DFT results

Q: What does GGA-PBEsol give for Ga5Lu3Ni in P-62m, #189 (under uniaxial strain of -1% in the [0001] direction)?
A: The calculated energy gap is 0.0 eV.

Task: estimate the PBE0@PBE result for AlBN2 in Aem2.
Answer: calculated energy gap 4.2 eV